DFT results

r²SCAN+SOC gives a (100)-oriented CaRh2Si2 surface in I4/mmm (8.1 Å thick) a density of states N(E) averaged over approximately E_F ± 0.2 eV of 0.400 states/eV per atom. N12 predicts that famatinite-type Cu3SbSe4 has a density of states N(E) averaged over approximately E_F ± 0.4 eV of 0.378 states/eV per atom. HSE06+D3(BJ) predicts that a nanosheet of CuZnBi in Cmcm (number of layers: 2) has a density of states N(E) averaged over approximately E_F ± 0.2 eV of 0.211 states/eV per atom. r²SCAN+SOC gives the neutral palladium vacancy in Ti2Pt2Pd in P4/mbm (simulation box of 30 atoms) a density of states N(E) averaged over approximately E_F ± 0.4 eV of 0.663 states/eV per atom. BEEF-vdW predicts that a (100)-oriented BaMgAsH surface in P4/nmm (11.0 Å thick) has an electron affinity χ of 2.7 eV. DFT (PBEsol) predicts that the neutral ruthenium vacancy (next to 6 Hf and 2 Nb) in Hf5NbRu6 in Immm (simulation box of 24 atoms) has a density of states N(E) averaged over approximately E_F ± 0.4 eV of 0.371 states/eV per atom. r2SCAN meta-GGA predicts that a fluorine substitutional on oxygen (site 4 of 8) in HfTa2TiO8 in Cm (1 of 24 replaced) has a length of lattice vector a of 10.69 angstrom, a lattice parameter b of 3.890 angstrom, a unit cell dimension c of 8.047 angstrom, an average distance from the dopant site to its 3 nearest neighbors of 2.181 angstrom and an atomic volume change ΔΩ/Ω_0 of 0.286 %. DFT (PBEsol) predicts that ZrTi3Pd4In2Sb2 in C2 (remark: doubtful) has an electron effective mass of 1.04 m₀. MACE-MPA-0 (machine-learned potential) predicts that Ta2Nb2CrN5 in I4mm (remark: not the ground state) has a minimum optical phonon frequency ω_min at the Γ point (imaginary modes negative) of 54.24 cm-1. PET-OMAD-S (machine-learned potential) predicts that ZnCd3Ta2N6 in C2/m has a maximum zone-centre vibrational frequency of the computational cell of 671.3 cm-1. OFR2 gives a neutral gold interstitial in MgAu5Bi in P4/mmm (simulation box of 28 atoms) a density of states N(E) averaged over approximately E_F ± 0.4 eV of 0.336 states/eV per atom. SevenNet-l3i5 (machine-learned potential) gives Au2Cu in Pnma a V/N of 16 A^3/atom. r2SCAN meta-GGA gives Y3SnTe2 in C2/c a length of lattice vector a of 7.620 angstrom, a lattice parameter b of 13.14 angstrom and a unit cell dimension c of 7.595 angstrom. HSE06 hybrid DFT predicts that As substituting for P in Nb5Ni4P4 in P-1 (1 in 8) has a density of states N(E) averaged over approximately E_F ± 0.4 eV of 0.302 states/eV per atom. r2SCAN meta-GGA predicts that YSc2InN4 in Pmmm has a length of lattice vector a of 3.295 angstrom, a lattice parameter b of 4.701 angstrom and a unit cell dimension c of 6.518 angstrom. DFT (PBEsol) gives a (001)-oriented Sc3Ag2Ga4 surface in C2/m (21.8 Å thick) a surface energy γ of 1.2 J/m^2. HSE06@PBE gives a nanosheet of SnGeSeTe in Pm (thickness 1 layer) a calculated direct band gap of 1.185 eV. OFR2 predicts that a scandium substitutional on tantalum (next to 3 Au, 1 Ta and 12 V) in Ta3V8Au in P3m1 (Sc doping level: 16.7%) has a density of states N(E) averaged over approximately E_F ± 0.4 eV of 1.022 states/eV per atom. r²SCAN+rVV10 gives a nanosheet of HfS2 in R-3m (number of layers: 2) a cleavage energy E_cl of 0.3 J/m^2. HSE06 hybrid DFT gives a (010)-oriented AcLaS4 surface in Cm (12.9 Å thick) a calculated direct band gap of 2.944 eV. r2SCAN meta-GGA gives a nickel substitutional on copper in Ti4Cu2O in Fd-3m (1 of 8 replaced) a substitutional energy of -0.7 eV. HSE06 hybrid DFT predicts that MgIn2S2Te2 in C2 has an average distance d_avg from S to the 3 nearest atoms of 2.498 angstrom. DFT-LDA predicts that a (001)-oriented La2GaN3 surface in C2/c (11.9 Å thick) has an electron affinity χ of 2.6 eV. DFT (PBEsol) gives SnPbGe4Si10 in Amm2 a ν (Hill average) of 0.230, a longitudinal acoustic velocity (polycrystalline average) of 5.913 km s⁻¹, a speed of sound (shear waves, polycrystal) of 3.500 km s⁻¹ and a θ_D from elastic constants of 408.8 K. r2SCAN meta-GGA gives the (100) surface of MgCd2S2Se in Imm2 (4.1 Å film) an electron affinity χ of 3.5 eV. DFT (PBEsol) predicts that the (001) surface of RhBi2 in P21/c (12.3 Å film) has a density of states N(E) averaged over approximately E_F ± 0.2 eV of 0.501 states/eV per atom. r2SCAN meta-GGA predicts that Au2Cu4Sn5Bi in P3m1 has a length of lattice vector a of 4.259 angstrom and a unit cell dimension c of 15.63 angstrom. HSE06 hybrid DFT predicts that a (110)-oriented TaCoNiAl surface in F-43m (6.3 Å thick) has a density of states N(E) averaged over approximately E_F ± 0.2 eV of 0.313 states/eV per atom. r2SCAN meta-GGA gives a (100)-oriented HfGeTe surface in P4/nmm (7.7 Å thick) (remark: doubtful: it includes the strain energy of another functional's geometry) a surface energy γ of 1.2 J/m^2. HSE06 hybrid DFT gives Co2Ag2Cu in C2/m a calculated bandgap energy of 0.0 eV. r2SCAN meta-GGA gives a platinum substitutional on copper in YCu2Zn3 in P6/mmm (1 of 12 replaced) a density of states N(E) averaged over approximately E_F ± 0.4 eV of 0.444 states/eV per atom. r2SCAN meta-GGA predicts that La4PtAu3Ge8 in Cm has a V/N of 22 A^3/atom.